Calculated properties

With hybrid DFT (HSE06), we obtain for Li2PbO3 (C2/c) a calculated band gap of 2.29 eV. Calculations on rhombohedral Ca3SiO5 (R3m) with hybrid DFT (HSE06) yield a calculated band gap of 4.82 eV. With r2SCAN+U, we obtain for FeZrNbO6 (P42nm) a calculated band gap of 2.50 eV. With DFT (r2SCAN), we obtain for CaY2O (R-3m) a calculated band gap of 0.00 eV. Calculations on Mn2CuO5 (C2/c) with r2SCAN+U+rVV10 yield a calculated band gap of 1.06 eV. With DFT (r2SCAN), we obtain for titanite-type AlCaSiO4F a calculated band gap of 6.18 eV. Calculations on Li6MgNi7O16 (P-1) with DFT (r2SCAN) yield a calculated band gap of 0.50 eV. Calculations on SrO3 (Aea2) with hybrid DFT (HSE06) yield a calculated band gap of 4.48 eV. Calculations on CuI2O6 (P21/m) with hybrid DFT (HSE06) yield a calculated band gap of 3.45 eV. With hybrid DFT (HSE06), we obtain for Cu2GaBS4 (I-4) a calculated band gap of 3.08 eV. With hybrid DFT (HSE06), we obtain for Na3BeH5 (I4/mcm) a calculated band gap of 4.97 eV. With hybrid DFT (HSE06), we obtain for VBaN2 (Cmce) a calculated band gap of 1.19 eV. Calculations on Sn3MnCs2O8 (R3m) with hybrid DFT (HSE06) yield a calculated band gap of 2.16 eV. Calculations on ZnCl2 (I-42d) with hybrid DFT (HSE06) yield a calculated band gap of 5.66 eV. Calculations on carlfriesite (CaTe3O8) with hybrid DFT (HSE06) yield a calculated band gap of 3.70 eV. Calculations on CaSi7N10 (Pc) with hybrid DFT (HSE06) yield a calculated band gap of 5.10 eV.